DFT results

1. orthorhombic Cu3Al in Pmmn, orthorhombic, off-stoichiometric with 0.2 at% extra Al, axes chosen so that a < b: r2SCAN + transition-state theory with r2SCAN vibrations (remark: this method missed its lab check on diffusion in compounds; leaves out a mechanism that could be faster; a lower path may exist) Arrhenius activation energy of the b-axis net-transport diffusion coefficient (not the tracer one) of Cu at 300 °C 1.80 eV, log₁₀(D_b / cm² s⁻¹) for net Cu transport at 100 °C (non-tracer) -26.1, log₁₀(D_b / cm² s⁻¹) for net Cu transport at 300 °C (non-tracer) -17.6, log₁₀(D_b / cm² s⁻¹) for net Cu transport at 400 °C (non-tracer) -15.3, frequency factor D_0 of the copper net-transport diffusivity (not the tracer value), b-axis direction 0.01 cm²/s, activation volume ΔV* of the net-transport diffusion coefficient of Cu along b (not the tracer coefficient) 0.83 atomic volumes
2. monoclinic CuAl in C2/m, monoclinic, 0.2 at.% excess Cu, monoclinic angle β = 125°: r2SCAN + transition-state theory with r2SCAN vibrations (remark: this method missed its lab check on diffusion in compounds; leaves out a mechanism that could be faster; a lower path may exist) Arrhenius activation energy of the c-axis mass-transport diffusion coefficient of Cu (not the tracer coefficient) at 300 °C 2.02 eV, log10 D_Cu (cm²/s) at 100 °C, ∥ c, net transport, not tracer -27.7, log10 D_Cu (cm²/s) at 300 °C, ∥ c, net transport, not tracer -18.3, log10 D_Cu (cm²/s) at 400 °C, ∥ c, net transport, not tracer -15.7, c-axis diffusion prefactor D_0 for net mass transport of Cu (non-tracer) 0.3 cm²/s, V_a of D_Cu parallel to the c-axis (net-transport diffusivity, not tracer) 0.53 atomic volumes
3. tetragonal CuAl2 in I4/mcm, tetragonal, 0.2 at.% Cu-rich: RPBE + transition-state theory with r2SCAN vibrations (remark: the same calculation in r2SCAN missed its lab check on diffusion in compounds; a lower path may exist) Arrhenius activation energy of the basal-plane mass-transport diffusion coefficient of Cu (not the tracer coefficient) at 300 °C 1.72 eV, log10[D_Cu (cm² s⁻¹)] for net mass transport, not tracer diffusion, at 100 °C, ⊥ c -24.5, log10[D_Cu (cm² s⁻¹)] for net mass transport, not tracer diffusion, at 300 °C, ⊥ c -16.5, log10[D_Cu (cm² s⁻¹)] for net mass transport, not tracer diffusion, at 400 °C, ⊥ c -14.2